DFT results

Crystal & Case & Theory & Remark & Result \\
\hline
system of one HF molecule and an unsupported graphene layer with a naphthalene-like C10 unit cut out and each of the 8 rim atoms functionalized with one H & - & HSE06-D3(BJ) on r2SCAN+rVV10 geometries & r2SCAN+rVV10 missed its lab check on the few such cases measured & physisorption energy (negative if bound) -0.184 eV \\
AlMe3 adsorbed on GaN(0001), with H on three in four of the top Ga atoms & molecular adsorption, coverage 0.95 nm⁻² & r2SCAN+rVV10 & not checked against measurements; the slab has an unscreened polarization field; a bond of the surface opens & E$_{ad}$ with ½ E(Al2Me6) as the gas-phase reference -1.17 eV \\
AlMe3 adsorbed on bare W(110) & coverage 0.88 per nm², intact & vdW-DF2 & the same calculation in r2SCAN+rVV10 missed its lab check; at best metastable, as a reacted form is lower in r2SCAN+rVV10 & E$_{ad}$ with ½ E(Al2Me6) as the gas-phase reference -0.60 eV \\
Me2AlCl on silicon(100)-(2×1) with one Br atom on each dimer atom & molecular adsorption, coverage 0.85 nm⁻² & r2SCAN+rVV10 & not checked against measurements; at best metastable, as a reacted form is lower in r2SCAN+rVV10 & E$_{ads}$ (vs. ½ [AlMe2Cl]2) 0.26 eV \\
AlMe2Cl adsorbed on Mo(110), with half a layer of O in threefold hollows (2×1) & molecular adsorption, coverage 0.89 nm⁻² & vdW-DF2 & not checked against measurements; at best metastable, as a reacted form is lower in r2SCAN+rVV10 & E$_{ads}$ (vs. ½ [AlMe2Cl]2) -1.02 eV \\
one Ne atom on free-standing graphene with a six-atom hole (one ring) whose 6 rim atoms are replaced by N & - & HSE06-D3(BJ) on r2SCAN+rVV10 geometries & r2SCAN+rVV10 missed its lab check on the few such cases measured & physisorption energy (negative if bound) -0.048 eV \\
clean Si(001)-(2×1) surface with As as the topmost atomic layer & reaction As2(g) → As2* (adsorption of a growth species), 2.36 nm² surface cell & HSE06-D3(BJ)//r2SCAN+rVV10 & not checked against measurements; includes a rearrangement of the surface & ΔE$_{ads}$ (negative when energetically favorable) -0.82 eV \\
one He atom on free-standing graphene with a Stone-Wales defect & - & rev-vdW-DF2 on r2SCAN+rVV10 geometries & r2SCAN+rVV10 missed its lab check on the few such cases measured & physisorption energy (negative if bound) -0.023 eV \\